{"formula": "O vacancy defect near the Si(001)–nitrided SiO2 interface", "case": "2.7 Å into the amorphous SiO2 from interface 1, at a site bonded to 2 Si", "xc": "r2SCAN", "remark": "one site in one model; one charge is only metastable; the same calculation in HSE06 missed its lab check", "Fermi energy relative to the Si VBM at which charge states +2 and +1 are equally stable [eV]": -1.36, "Fermi energy relative to the Si VBM at which charge states +2 and 0 are equally stable [eV]": -1.59, "Fermi energy relative to the Si VBM at which charge states +1 and 0 are equally stable [eV]": -1.83}
{"formula": "HfO2/SiO2 on a Si(110) substrate", "case": "Si dangling bond (backed by three Si, a centre of the Pb family) near the interface, 0.6 Å into the Si from interface 4, the lower (110) face of Si against SiO2", "xc": "r2SCAN", "remark": "one site in one model; one charge is only metastable; the same calculation in HSE06 failed its lab check", "Fermi energy relative to the Si VBM at which charge states +1 and 0 are equally stable [eV]": -0.20}
{"formula": "O vacancy near the Si4O5N2-on-Si(001) interface after H addition to the defect", "case": "1.5 Å into the amorphous Si4O5N2 from interface 1", "xc": "HISS", "remark": "one site in one model; a metastable level in HSE06; the passivant doesn't stay bonded at the defect; its rebonding leaves an atom further out short of a bond; the same calculation in HSE06 missed its lab check", "Fermi energy relative to the Si VBM at which charge states 0 and -1 are equally stable [eV]": 0.23}